crystal  space group  theory  hole effective mass along the a axis [mₑ]  m<sub>h</sub>* (∥ b) [mₑ]
Ti17O24N6  C2  r2SCAN+U  3.9  22